Within HISS, the (1 0 0) monoclinic ordered Hg0.6Zn0.4Te surface (C2) (20.0 Å film) is found to have a calculated band gap of 1.64 eV.